Sn2Au2CuAg (001) [Immm], 13.5 Å thick film by r²SCAN -> work function 4.61 eV
SnCu7 [Fm-3m] by r²SCAN-L (remark: doubtful) -> density of states within about 0.4 eV of the Fermi level 0.300 states/eV per atom